Simulation summary

According to PBEsol + Boltzmann transport with a constant mean free path, zirconium digermanide (Cmcm) (r2SCAN structure, axes c < a < b) (remark: not checked against measurements) has a relative resistivity change in a transverse magnetic field (orbital effect, averaged over three axes, B times mean free path of 100 T nm) of 3.2 %, a relative resistivity change in a transverse magnetic field (orbital effect, averaged over three axes, B times mean free path of 1000 T nm) of 83 %, a relative resistivity change from orbital motion in a longitudinal magnetic field, averaged over three axes at Bℓ = 100 T nm of 1.8 % and a relative resistivity change from orbital motion in a longitudinal magnetic field, averaged over three axes at Bℓ = 1000 T nm of 39 %.
According to LAK + Boltzmann transport with a constant mean free path, Pt₂Ga (Pmma) (r2SCAN structure, axes b < c < a) (remark: not checked against measurements) has a relative resistivity change in a transverse magnetic field (orbital effect, averaged over three axes, B times mean free path of 100 T nm) of 2.7 %, a relative resistivity change in a transverse magnetic field (orbital effect, averaged over three axes, B times mean free path of 1000 T nm) of 74 %, a relative resistivity change from orbital motion in a longitudinal magnetic field, averaged over three axes at Bℓ = 100 T nm of 0.91 % and a relative resistivity change from orbital motion in a longitudinal magnetic field, averaged over three axes at Bℓ = 1000 T nm of 10 %.
At the r2SCAN + Boltzmann transport with a constant mean free path level, MgAu₂Ga (P6₃/mmc) (r2SCAN structure) (remark: not checked against measurements) shows a relative resistivity change in a transverse magnetic field (orbital effect, averaged over three axes, B times mean free path of 100 T nm) of 1.8 %, a relative resistivity change in a transverse magnetic field (orbital effect, averaged over three axes, B times mean free path of 1000 T nm) of 41 %, a relative resistivity change from orbital motion in a longitudinal magnetic field, averaged over three axes at Bℓ = 100 T nm of 0.74 % and a relative resistivity change from orbital motion in a longitudinal magnetic field, averaged over three axes at Bℓ = 1000 T nm of 14 %.
At the HSE06 + Boltzmann transport with a constant mean free path level, SrNiGe (Pnma) (r2SCAN structure, axes b < a < c) (remark: not checked against measurements) shows a relative resistivity change in a transverse magnetic field (orbital effect, averaged over three axes, B times mean free path of 100 T nm) of 1.4 %, a relative resistivity change in a transverse magnetic field (orbital effect, averaged over three axes, B times mean free path of 1000 T nm) of 56 %, a relative resistivity change from orbital motion in a longitudinal magnetic field, averaged over three axes at Bℓ = 100 T nm of 0.50 % and a relative resistivity change from orbital motion in a longitudinal magnetic field, averaged over three axes at Bℓ = 1000 T nm of 15 %.
At the HSE06 + Boltzmann transport with a constant mean free path level, Li2BaSi (Pmmn) (r2SCAN structure, axes a < c < b) (remark: not checked against measurements; its Fermi surface is small, so slight doping could change this greatly) shows a relative resistivity change in a transverse magnetic field (orbital effect, averaged over three axes, B times mean free path of 100 T nm) of 2.5 %, a relative resistivity change in a transverse magnetic field (orbital effect, averaged over three axes, B times mean free path of 1000 T nm) of 130 %, a relative resistivity change from orbital motion in a longitudinal magnetic field, averaged over three axes at Bℓ = 100 T nm of 0.13 % and a relative resistivity change from orbital motion in a longitudinal magnetic field, averaged over three axes at Bℓ = 1000 T nm of 0.94 %.
At the HSE06 + Boltzmann transport with a constant mean free path level, IrBi₂ (P2₁/c) (r2SCAN structure, axes b < a < c) (remark: not checked against measurements; without dispersion, so weakly bound layers or chains may lie too far apart; its Fermi surface is small, so slight doping could change this greatly) shows a relative resistivity change in a transverse magnetic field (orbital effect, averaged over three axes, B times mean free path of 100 T nm) of 5.7 %, a relative resistivity change in a transverse magnetic field (orbital effect, averaged over three axes, B times mean free path of 1000 T nm) of 260 %, a relative resistivity change from orbital motion in a longitudinal magnetic field, averaged over three axes at Bℓ = 100 T nm of 1.5 % and a relative resistivity change from orbital motion in a longitudinal magnetic field, averaged over three axes at Bℓ = 1000 T nm of 16 %.
At the LAK + Boltzmann transport with a constant mean free path level, Mg₃Ni₂Ga (Fd3̄m) (r2SCAN structure) (remark: not checked against measurements) shows a relative resistivity change in a transverse magnetic field (orbital effect, averaged over three axes, B times mean free path of 100 T nm) of 6.5 %, a relative resistivity change in a transverse magnetic field (orbital effect, averaged over three axes, B times mean free path of 1000 T nm) of 92 %, a relative resistivity change from orbital motion in a longitudinal magnetic field, averaged over three axes at Bℓ = 100 T nm of 4.0 % and a relative resistivity change from orbital motion in a longitudinal magnetic field, averaged over three axes at Bℓ = 1000 T nm of 38 %.
At the LAK + Boltzmann transport with a constant mean free path level, MoSi2-type Au₂Al (I4/mmm) (r2SCAN structure) (remark: not checked against measurements; the lattice has imaginary phonons at 295 K in one or more functionals) shows a relative resistivity change in a transverse magnetic field (orbital effect, averaged over three axes, B times mean free path of 100 T nm) of 0.55 %, a relative resistivity change in a transverse magnetic field (orbital effect, averaged over three axes, B times mean free path of 1000 T nm) of 24 %, a relative resistivity change from orbital motion in a longitudinal magnetic field, averaged over three axes at Bℓ = 100 T nm of 0.33 % and a relative resistivity change from orbital motion in a longitudinal magnetic field, averaged over three axes at Bℓ = 1000 T nm of 16 %.
At the HSE06 + Boltzmann transport with a constant mean free path level, TaNi₂TeSe (Pnma) (r2SCAN structure, axes b < a < c) (remark: not checked against measurements; without dispersion, so weakly bound layers or chains may lie too far apart) shows a relative resistivity change in a transverse magnetic field (orbital effect, averaged over three axes, B times mean free path of 100 T nm) of 1.1 %, a relative resistivity change in a transverse magnetic field (orbital effect, averaged over three axes, B times mean free path of 1000 T nm) of 36 %, a relative resistivity change from orbital motion in a longitudinal magnetic field, averaged over three axes at Bℓ = 100 T nm of 1.4 % and a relative resistivity change from orbital motion in a longitudinal magnetic field, averaged over three axes at Bℓ = 1000 T nm of 18 %.
According to LAK + Boltzmann transport with a constant mean free path, Ti6O (P-31c) (r2SCAN structure) (remark: not checked against measurements) has a relative resistivity change in a transverse magnetic field (orbital effect, averaged over three axes, B times mean free path of 100 T nm) of 2.8 %, a relative resistivity change in a transverse magnetic field (orbital effect, averaged over three axes, B times mean free path of 1000 T nm) of 48 %, a relative resistivity change from orbital motion in a longitudinal magnetic field, averaged over three axes at Bℓ = 100 T nm of 1.4 % and a relative resistivity change from orbital motion in a longitudinal magnetic field, averaged over three axes at Bℓ = 1000 T nm of 20 %.
At the PBEsol + Boltzmann transport with a constant mean free path level, TaGa3 (I4/mmm) (r2SCAN structure) (remark: not checked against measurements) shows a relative resistivity change in a transverse magnetic field (orbital effect, averaged over three axes, B times mean free path of 100 T nm) of 4.4 %, a relative resistivity change in a transverse magnetic field (orbital effect, averaged over three axes, B times mean free path of 1000 T nm) of 110 %, a relative resistivity change from orbital motion in a longitudinal magnetic field, averaged over three axes at Bℓ = 100 T nm of 1.7 % and a relative resistivity change from orbital motion in a longitudinal magnetic field, averaged over three axes at Bℓ = 1000 T nm of 18 %.
At the HSE06 + Boltzmann transport with a constant mean free path level, dinickel boride (I4/mcm) (r2SCAN structure) (remark: not checked against measurements) shows a relative resistivity change in a transverse magnetic field (orbital effect, averaged over three axes, B times mean free path of 100 T nm) of 0.59 %, a relative resistivity change in a transverse magnetic field (orbital effect, averaged over three axes, B times mean free path of 1000 T nm) of 21 %, a relative resistivity change from orbital motion in a longitudinal magnetic field, averaged over three axes at Bℓ = 100 T nm of 0.24 % and a relative resistivity change from orbital motion in a longitudinal magnetic field, averaged over three axes at Bℓ = 1000 T nm of 9.2 %.
According to LAK + Boltzmann transport with a constant mean free path, Pt₃Ge (I4/mcm) (r2SCAN structure) (remark: not checked against measurements; the lattice has imaginary phonons at 295 K in one or more functionals) has a relative resistivity change in a transverse magnetic field (orbital effect, averaged over three axes, B times mean free path of 100 T nm) of 4.3 %, a relative resistivity change in a transverse magnetic field (orbital effect, averaged over three axes, B times mean free path of 1000 T nm) of 140 %, a relative resistivity change from orbital motion in a longitudinal magnetic field, averaged over three axes at Bℓ = 100 T nm of 1.0 % and a relative resistivity change from orbital motion in a longitudinal magnetic field, averaged over three axes at Bℓ = 1000 T nm of 12 %.
At the r2SCAN+SOC + Boltzmann transport with a constant mean free path level, Ir₆Sn₅B₂ (P6̄2m) (r2SCAN structure) (remark: not checked against measurements) shows a relative resistivity change in a transverse magnetic field (orbital effect, averaged over three axes, B times mean free path of 100 T nm) of 4.3 %, a relative resistivity change in a transverse magnetic field (orbital effect, averaged over three axes, B times mean free path of 1000 T nm) of 100 %, a relative resistivity change from orbital motion in a longitudinal magnetic field, averaged over three axes at Bℓ = 100 T nm of 2.3 % and a relative resistivity change from orbital motion in a longitudinal magnetic field, averaged over three axes at Bℓ = 1000 T nm of 33 %.
According to r2SCAN+SOC + Boltzmann transport with a constant mean free path, Ba₃Cd₂Sb₄ (C2/m) (r2SCAN structure, axes b < c < a) (remark: not checked against measurements; without dispersion, so weakly bound layers or chains may lie too far apart; its Fermi surface is small, so slight doping could change this greatly) has a relative resistivity change in a transverse magnetic field (orbital effect, averaged over three axes, B times mean free path of 100 T nm) of 6.1 %, a relative resistivity change in a transverse magnetic field (orbital effect, averaged over three axes, B times mean free path of 1000 T nm) of 190 %, a relative resistivity change from orbital motion in a longitudinal magnetic field, averaged over three axes at Bℓ = 100 T nm of 2.3 % and a relative resistivity change from orbital motion in a longitudinal magnetic field, averaged over three axes at Bℓ = 1000 T nm of 31 %.
According to r2SCAN+SOC + Boltzmann transport with a constant mean free path, La₁₁Ni₄In₉ (Cmmm) (r2SCAN structure, axes c < a < b) (remark: not checked against measurements) has a relative resistivity change in a transverse magnetic field (orbital effect, averaged over three axes, B times mean free path of 100 T nm) of 4.5 %, a relative resistivity change in a transverse magnetic field (orbital effect, averaged over three axes, B times mean free path of 1000 T nm) of 110 %, a relative resistivity change from orbital motion in a longitudinal magnetic field, averaged over three axes at Bℓ = 100 T nm of 1.8 % and a relative resistivity change from orbital motion in a longitudinal magnetic field, averaged over three axes at Bℓ = 1000 T nm of 21 %.
According to r2SCAN + Boltzmann transport with a constant mean free path, AuCd₃ (P6₃cm) (r2SCAN structure) (remark: not checked against measurements) has a relative resistivity change in a transverse magnetic field (orbital effect, averaged over three axes, B times mean free path of 100 T nm) of 9.8 %, a relative resistivity change in a transverse magnetic field (orbital effect, averaged over three axes, B times mean free path of 1000 T nm) of 120 %, a relative resistivity change from orbital motion in a longitudinal magnetic field, averaged over three axes at Bℓ = 100 T nm of 5.2 % and a relative resistivity change from orbital motion in a longitudinal magnetic field, averaged over three axes at Bℓ = 1000 T nm of 45 %.
According to HSE06 + Boltzmann transport with a constant mean free path, cubic perovskite SrNbO₃ (r2SCAN structure) (remark: not checked against measurements) has a relative resistivity change in a transverse magnetic field (orbital effect, averaged over three axes, B times mean free path of 100 T nm) of 0.39 %, a relative resistivity change in a transverse magnetic field (orbital effect, averaged over three axes, B times mean free path of 1000 T nm) of 12 %, a relative resistivity change from orbital motion in a longitudinal magnetic field, averaged over three axes at Bℓ = 100 T nm of 0.15 % and a relative resistivity change from orbital motion in a longitudinal magnetic field, averaged over three axes at Bℓ = 1000 T nm of 2.1 %.
According to r2SCAN + Boltzmann transport with a constant mean free path, IrSn4 (I41/acd) (r2SCAN structure) (remark: not checked against measurements) has a relative resistivity change in a transverse magnetic field (orbital effect, averaged over three axes, B times mean free path of 100 T nm) of 5.5 %, a relative resistivity change in a transverse magnetic field (orbital effect, averaged over three axes, B times mean free path of 1000 T nm) of 91 %, a relative resistivity change from orbital motion in a longitudinal magnetic field, averaged over three axes at Bℓ = 100 T nm of 2.4 % and a relative resistivity change from orbital motion in a longitudinal magnetic field, averaged over three axes at Bℓ = 1000 T nm of 30 %.
According to LAK + Boltzmann transport with a constant mean free path, L12 PdCu₃ (r2SCAN structure) (remark: not checked against measurements) has a relative resistivity change in a transverse magnetic field (orbital effect, averaged over three axes, B times mean free path of 100 T nm) of 1.6 %, a relative resistivity change in a transverse magnetic field (orbital effect, averaged over three axes, B times mean free path of 1000 T nm) of 18 %, a relative resistivity change from orbital motion in a longitudinal magnetic field, averaged over three axes at Bℓ = 100 T nm of 0.25 % and a relative resistivity change from orbital motion in a longitudinal magnetic field, averaged over three axes at Bℓ = 1000 T nm of 4.3 %.
At the HSE06 + Boltzmann transport with a constant mean free path level, Hf₃Ni₄Ge₄ (Immm) (r2SCAN structure, axes a < b < c) (remark: not checked against measurements) shows a relative resistivity change in a transverse magnetic field (orbital effect, averaged over three axes, B times mean free path of 100 T nm) of 1.8 %, a relative resistivity change in a transverse magnetic field (orbital effect, averaged over three axes, B times mean free path of 1000 T nm) of 61 %, a relative resistivity change from orbital motion in a longitudinal magnetic field, averaged over three axes at Bℓ = 100 T nm of 0.54 % and a relative resistivity change from orbital motion in a longitudinal magnetic field, averaged over three axes at Bℓ = 1000 T nm of 11 %.
At the r2SCAN + Boltzmann transport with a constant mean free path level, Hf₄NiP (P4/mcc) (r2SCAN structure) (remark: not checked against measurements) shows a relative resistivity change in a transverse magnetic field (orbital effect, averaged over three axes, B times mean free path of 100 T nm) of 4.6 %, a relative resistivity change in a transverse magnetic field (orbital effect, averaged over three axes, B times mean free path of 1000 T nm) of 110 %, a relative resistivity change from orbital motion in a longitudinal magnetic field, averaged over three axes at Bℓ = 100 T nm of 1.9 % and a relative resistivity change from orbital motion in a longitudinal magnetic field, averaged over three axes at Bℓ = 1000 T nm of 32 %.
According to r2SCAN + Boltzmann transport with a constant mean free path, ScAuGe (P6₃mc) (r2SCAN structure) (remark: not checked against measurements; its Fermi surface is small, so slight doping could change this greatly) has a relative resistivity change in a transverse magnetic field (orbital effect, averaged over three axes, B times mean free path of 100 T nm) of 1.3 %, a relative resistivity change in a transverse magnetic field (orbital effect, averaged over three axes, B times mean free path of 1000 T nm) of 66 %, a relative resistivity change from orbital motion in a longitudinal magnetic field, averaged over three axes at Bℓ = 100 T nm of 0.23 % and a relative resistivity change from orbital motion in a longitudinal magnetic field, averaged over three axes at Bℓ = 1000 T nm of 6.6 %.
At the r2SCAN+SOC + Boltzmann transport with a constant mean free path level, PbNb₃S₆ (P6₃/mcm) (r2SCAN structure) (remark: not checked against measurements) shows a relative resistivity change in a transverse magnetic field (orbital effect, averaged over three axes, B times mean free path of 100 T nm) of 2.2 %, a relative resistivity change in a transverse magnetic field (orbital effect, averaged over three axes, B times mean free path of 1000 T nm) of 64 %, a relative resistivity change from orbital motion in a longitudinal magnetic field, averaged over three axes at Bℓ = 100 T nm of 0.059 % and a relative resistivity change from orbital motion in a longitudinal magnetic field, averaged over three axes at Bℓ = 1000 T nm of 0.52 %.